First-principles data

BiKCsF6 [P3m1] was studied in MS-PBEl, where its formation energy per atom equals -2.32 eV per atom.
Within PET-MAD-S 1.6 (machine-learned potential), PbIn2MgCl6 [R3] is found to have an elastic stiffness coefficient c11 of 34.03 GPa, an elastic stiffness coefficient c12 of 31.12 GPa, an elastic stiffness coefficient c13 of 16.98 GPa, an elastic stiffness coefficient c33 of 19.33 GPa and an elastic stiffness coefficient c44 of 5.02 GPa.
Within LDA, Cu3AuPd2 [P4/mmm] (remark: doubtful: it includes the strain energy of another functional's geometry) is found to have a formation energy per atom of -0.09 eV per atom.
Ga3AlBP5 [R3m] was studied in PBEsol, where its formation energy per atom equals -0.29 eV per atom.